Simulation summary

1. Ti2W2VN5 (space group I4mm, No. 107): RPBE mean atomic volume 10 Å³/atom
2. CrSe2 (chromium diselenide) (space group P63/mmc, No. 194): rev-vdW-DF2 lowest zone-center optical phonon frequency (negative if imaginary) 26.56 1/cm